r2SCAN+D4 gives Li4HF3 (Pm-3m) a calculated band gap of 7.92 eV.

r2SCAN0 gives ZnGeO3 (Pmma) a calculated band gap of 3.97 eV.

PBEsol gives Zn2CdSeTe2 (P2) (under uniaxial strain of +1.2% in the [010] direction) a calculated band gap of 0.15 eV.

HSE06 gives Ta2NiSi2 (Immm) a calculated band gap of 0.00 eV.

HSE06 predicts that intermetallic InPb (Fddd) has a calculated band gap of 0.00 eV. In the lab, InPb (phase not stated) shows a band gap of 0 eV (a metal, no gap).

rev-vdW-DF2 gives hexagonal Sb2Te (P-3m1) ((0001) in-plane biaxial strain of +2%) a calculated band gap of 0.00 eV.

HSE03 predicts that the potassium palladium hydride K2PdH6 (Fm-3m) has a calculated band gap of 4.17 eV.

HSE06 gives TaNbC2 (R3m) a calculated band gap of 0.00 eV.

PBEsol predicts that cubic YbCsCl3 (under uniaxial strain of +2.4% in the [110] direction) (remark: doubtful; 4f levels left out) has a calculated band gap of 5.34 eV.

HSE06 predicts that BiNbO4 (Cmc21) (+1.5% uniaxial strain along [010]) has a calculated band gap of 3.71 eV. Experimentally, unstrained BiNbO4 (phase not stated) has a band gap of 2.6 eV.

rev-vdW-DF2 gives hexagonal BN (P = 4 GPa) a calculated band gap of 4.03 eV. Measurements on BN (hexagonal, P63/mmc) at ambient pressure find a band gap of 6.0 eV.

TASK gives ordered Cd0.8Hg0.2S0.6Te0.4 (R3m) a calculated band gap of 0.30 eV.

HSE06+D3(BJ) predicts that AlSiS (R-3m) (+1.5% biaxial strain in the (0001) plane, other dimensions held) has a calculated band gap of 1.85 eV.

DD-r2SCANH gives TiGe2C3 (P63mc) (keeping the TiSi2C3 lattice) a calculated band gap of 1.64 eV.

r²SCAN gives the mercury beryllium selenide HgBe3Se4 (P-43m) a calculated band gap of 2.10 eV.

r2SCAN+D3(BJ)-ATM gives InZr4C2S (P-6m2) a calculated band gap of 0.00 eV.

HSE06 predicts that wurtzite ZnO has a calculated band gap of 2.53 eV. As measured, it has a band gap of 3.37 eV (wurtzite, bulk).

HSE06 predicts that CaMo2O4 (I41/amd) (+3.6% uniaxial strain along [100]) has a calculated band gap of 1.99 eV.

HSE06 predicts that MoV3Si2Ge2 (Pmm2) (keeping the Ti3MoSi2Ge2 lattice) has a calculated band gap of 0.00 eV.

HSE06 predicts that intermetallic Ca6PtAg (Amm2) (under uniaxial strain of +1.5% in the [010] direction) has a calculated band gap of 0.00 eV.

PBEsol predicts that RbBrF6 (R-3m) ((10-10) in-plane biaxial strain of -1.5%) has a calculated band gap of 3.94 eV.

PBE0 gives ordered Hg0.8Zn0.2S0.4Te0.6 (R3m) (keeping the Cd4ZnS2Te3 lattice) a calculated band gap of 0.44 eV.

PBEsol gives NiGaO3 (P63/mmc) (-0.5% biaxial strain in the (11-20) plane) a calculated band gap of 0.00 eV.

HISS gives intermetallic YPd4Ag (F-43m) a calculated band gap of 0.00 eV.